{"formula": "Ca₃Pd₇Ag₂", "sg": "C2/m", "case": "neutral Ag self-interstitial (Agᵢ), 36-atom cell", "xc": "GGA-PBEsol", "remark": "doubtful: it relaxed to a cell whose proportions differ from the given one's by over 8%", "density of states within about 0.4 eV of the Fermi level [states/eV per atom]": 0.456}
{"formula": "kotulskite (PdTe)", "sg": "P6₃/mmc", "case": "neutral Pd self-interstitial (Pdᵢ), 32-atom cell, Te-rich", "xc": "OFR2", "remark": "doubtful: it includes the strain energy of another functional's geometry", "formation energy [eV]": 1.24}
{"formula": "YPt₂Al", "sg": "P6₃/mmc", "xc": "MACE-MPA-0 (machine-learned potential)", "lowest optical phonon at the zone centre (negative if imaginary) [cm⁻¹]": 57.60}
{"formula": "ordered HgS₀.₆Se₀.₄", "sg": "C2", "case": "S-site Cl (Cl_S) (site 2 of 2), 11.1% Cl", "xc": "r²SCAN", "lattice constant a [Å]": 13.57, "lattice constant b [Å]": 6.073, "lattice constant c [Å]": 9.593, "mean distance from the doped site to its 4 nearest neighbours [Å]": 2.920, "change in volume per atom [%]": 2.155}
{"formula": "Ti₃MoSi₄", "sg": "Cmc2₁", "case": "neutral B at an interstitial site (Bᵢ), 32-atom cell, from the pure elements", "xc": "MACE-MPA-0 (machine-learned potential)", "formation energy [eV]": 0.71}
{"formula": "RbScCr₂O₈", "sg": "C2/m", "case": "neutral Li at an interstitial site (Liᵢ), 36-atom cell", "xc": "DD-RSH-CAM", "theoretical gap between filled and empty levels [eV]": 5.374, "net spin moment of the cell [μB]": 1, "largest spin moment on one atom [μB]": 1.036}
{"formula": "KYIn₂Br₆", "sg": "R3", "case": "neutral Y on the In site (Y_In) (site 2 of 2), 30-atom cell, from the pure elements", "xc": "MS0", "remark": "doubtful: it includes the strain energy of another functional's geometry", "formation energy [eV]": -0.41}
{"formula": "MnAlB", "sg": "P2/m", "xc": "TM", "density of states within about 0.4 eV of the Fermi level [states/eV per atom]": 0.471}
{"formula": "UCu₂As₂(112̄0) surface", "sg": "P3̄m1", "case": "8.0 Å film", "xc": "rVV10", "remark": "doubtful: it includes the strain energy of another functional's geometry", "surface energy [J/m²]": 1.16}
{"formula": "InCu₃O₂", "sg": "Pccm", "case": "neutral Cu on the In site (Cu_In), 24-atom cell", "xc": "GGA-PBEsol", "density of states within about 0.4 eV of the Fermi level [states/eV per atom]": 0.184}
{"formula": "Ti₅TaRu₆", "sg": "Immm", "case": "neutral Ru on the Ti site (Ru_Ti) (site 1 of 3), 24-atom cell", "xc": "HSE", "density of states within about 0.4 eV of the Fermi level [states/eV per atom]": 0.344}
{"formula": "Nb2C", "sg": "P-3m1", "case": "Sn substituting for Nb, 1 in 18", "xc": "HSE", "density of states within about 0.4 eV of the Fermi level [states/eV per atom]": 0.280}
{"formula": "L10 NiPt", "sg": "P4/mmm", "case": "Ir substituting for Pt, 1 in 16", "xc": "GGA-PBEsol", "remark": "doubtful", "net spin moment of the cell [μB]": 14.54}
{"formula": "ordered CdS₀.₂₅Se₀.₅Te₀.₂₅", "sg": "R3m", "xc": "N12-SX", "theoretical widest gap near the Fermi level [eV]": 0.863, "theoretical gap between filled and empty levels [eV]": 0.863}
{"formula": "V₅RhSi₂", "sg": "P4̄m2", "case": "neutral vanadium monovacancy (v_V) (site 1 of 2), 32-atom cell, from the pure elements", "xc": "TM", "remark": "doubtful: it includes the strain energy of another functional's geometry", "formation energy [eV]": 2.65}
{"formula": "RbCaSb", "case": "(100) film, about 11 Å thick", "xc": "HSEsol", "theoretical band gap [eV]": 1.61}